the cobalt–ruthenium neutral-atom pair in isolation (lowest electronic state found) was studied in scalar-relativistic r²SCAN, where its splitting between the two lowest-energy electron configurations found (R = 1.1 Å) equals 0.09 eV, its splitting between the two lowest-energy electron configurations found (R = 1.2 Å) equals 0.04 eV, its splitting between the two lowest-energy electron configurations found (R = 1.3 Å) equals 0.16 eV, its splitting between the two lowest-energy electron configurations found (R = 1.4 Å) equals 0.19 eV, its splitting between the two lowest-energy electron configurations found (R = 1.5 Å) equals 0.23 eV and its splitting between the two lowest-energy electron configurations found (R = 1.6 Å) equals 0.13 eV.
Within r²SCAN, GaAs in F-43m (in shear on (111) along [-1-12], other stresses relaxed) is found to have a ΔV/V0 at shear strain γ = 21% of 0.1 %, a ΔV/V0 at shear strain γ = 24.5% of 0.2 %, a ΔV/V0 at shear strain γ = 28% of 0.3 %, a ΔV/V0 at shear strain γ = 31.5% of 0.5 % and a ΔV/V0 at shear strain γ = 35% of 0.5 %.
the gas-phase reaction e + NbCl → Cl⁺ + Nb + 2e was studied in r²SCAN-D4//ωB97X-D3(BJ) (remark: not checked against measurements), where its thermodynamic energy threshold E_thr at 0 K equals 17.54 eV.
Interstitial Y in Al3Y in P6_3/mmc was studied in r²SCAN (remark: not checked against measurements; a lower path may exist), where its pressure derivative of the migration enthalpy, ∂Hm/∂p, for jumps within the basal plane equals -0.4 Å^3, its Vineyard attempt frequency in the basal plane equals 29 THz and its absolute value of the imaginary vibrational frequency at the transition state for diffusion within the basal plane equals 1.3 THz.
Within B3LYP-D4/C-PCM with no outer waters, the HS2O3 monoanion in an aqueous medium (singlet, protonated at S; ligand, in any protonation state: thiosulfate) is found to have a bond length r(S-H) at the H bearing the most positive charge of 1.351 angstrom and a ZPVE of 57.0 kJ mol⁻¹.
the aqueous cleavage of the Si-N bond of Si(OH)3-N(CH3)2 (a cluster model of SiCN) by acid hydrolysis with H3O⁺ (3 further explicit waters, etchant at 1 mol/L, associative path) was studied in r²SCAN-D4/SMD//B3LYP-D4 (remark: this method missed its lab check), where its Gibbs energy change ΔG for forming the prereaction complex from the separated reactants at 25 °C equals -31.1 kJ mol⁻¹, its Gibbs energy of activation Δ‡G for TS1 measured from the isolated reactants (formation of the Si-O bond, 25 °C) equals -15.2 kJ mol⁻¹, its ΔG(INT) vs. separated reactants (adduct, 25 °C) equals -23.0 kJ mol⁻¹, its free energy of the second transition state (Si–N bond breaking and 4 hydrogen transfers) with respect to the isolated reactants at 25 °C equals -5.6 kJ mol⁻¹ and its Gibbs free energy of the product complex relative to the separated reactants at 25 °C equals -100.1 kJ mol⁻¹.
Within HSE, wurtzite GaN with Li on 16.7% of the cation sites and Nb on 16.7% of the cation sites (stress-free, one quasi-random Ga32Li8Nb8N48 cell) (remark: not checked against measurements) is found to have a c-axis longitudinal speed of sound under open-circuit conditions of 5.96 km/s.
one Hf atom on free-standing graphene with a divacancy whose 4 rim atoms are each terminated by one H was studied in HSE06+rVV10 on r²SCAN+rVV10 geometries (remark: the same calculation in r2SCAN+rVV10 missed its lab check), where its ΔETS for atom permeation, referenced to the gas-phase atom equals -2.13 eV and its energy difference between the penetration transition state and an adatom on the pristine sheet, positive if the transition state is higher equals -0.51 eV.
Within r²SCAN, a Ga atom (bonded to 6 O at 1.91 to 2.12 Å) in amorphous indium gallium oxide with an atomic In:Ga ratio of 2:1 (defect-free, quenched sample 2) (remark: such values missed their lab check; a learned potential made the glass; the sign means little, as η is near 1) is found to have a ⁷¹Ga quadrupole coupling constant (C_Q) of 17.1 MHz and an asymmetry parameter η of the electric field gradient tensor of 0.92.
The band of the free N-H stretch of hydrogen-bonded NH2 bonded to Hf and Si (one mode per cell) at the reacting site after the step N-H* + Hf(OMe)4 → N-Hf(OMe)3* + MeOH on β-Si3N4(0001) with surface densities of 6.0 nm⁻² for NH2 and 6.0 nm⁻² for NH (1.5 nm² cell) was studied in r²SCAN+rVV10 (remark: such values missed their lab check in r2SCAN+rVV10; the product may have lower forms; rough for a hydrogen-bonded group), where its Morse estimate of the anharmonic vibrational wave number equals 3333 1/cm.
GeNi2P in Pbcm (r2SCAN structure, axes c < b < a) was studied in GGA-PBEsol, where its (ρ₀λ)_a, constant mean free path equals 12.2 ×10⁻¹⁶ Ω m², its ρλ along the b axis at constant λ equals 8.92 ×10⁻¹⁶ Ω m², its ρ₀λ product along c (constant mean free path approximation) equals 9.63 ×10⁻¹⁶ Ω m² and its ρ×λ figure of merit (constant mean free path, from the isotropic average of the conductivity tensor) equals 10.1 ×10⁻¹⁶ Ω m².
AlMe3 adsorbed on bare θ-TaN(0001), ending in Ta (coverage 1.12 per nm², intact) was studied in r²SCAN+rVV10 (remark: the surface is metastable, as it has a lower form; at best metastable, as a reacted form is lower in r2SCAN+rVV10), where its substrate deformation energy E_def,sub equals 0.19 eV, its adsorbate deformation energy equals 0.59 eV, its E_int between the deformed adsorbate and surface equals -3.37 eV and its dispersion component of the adsorption energy from the nonlocal correlation functional equals -0.57 eV.